RPBE on rescaled r2SCAN geometries run on rhodium monosilicide in P2_13, free-standing [110] NW (diameter 0.86 nm), 30 atoms per repeat, as Rh15Si15 (remark: functionals differ widely on its moments) finished: largest atomic magnetic moment = 0.00 μB